With DD-PBE0 on HSE06 geometries, we obtain for a Nb–F defect pair (Nb_Hf–F_i) in baddeleyite-type HfO2 (charge -1, spin 1/2, about C1 symmetry, nucleus: O with 2 Hf at 2.04 to 2.05 Å and 1 Nb at 2.09 Å, 2.09 Å from the atom with the most spin) an isotropic ¹⁷O hyperfine constant A_iso of 1.16 MHz, an A_dip(¹⁷O) (A∥ = A_iso + 2A_dip) of -3.85 MHz and a N↑ − N↓ in the atom's Voronoi cell of 0.031 electrons.